First-principles data

When BeCdSn2P4 (I-4, #82) is calculated with a thermal average over PBEsol's bands (fitted to HSE06's, with spin-orbit coupling), the electrons' conductivity mass on HSE06's bands is 0.267 mₑ.